DFT results

Formula	Space group	Theory	Mean atomic volume [Å3/atom]
PaPtCuSi₂	I4̄m2	DFT-r2SCAN	16.3
Li₇Nb₈O₂₄	P1	DFT-r2SCAN	10.9